r²SCAN gives F at a vacancy trap on the Si sublattice of cobalt disilicide (CoSi<sub>2</sub>) (space group Fm-3m) (F coordinated by 1 Si and 2 Co) a vibrational energy ħω of F in the fixed host (lowest of three modes) of 21 meV, a vibrational energy ħω of F in the fixed host (middle of three modes) of 46 meV and a vibrational energy ħω of F in the fixed host (highest of three modes) of 50 meV.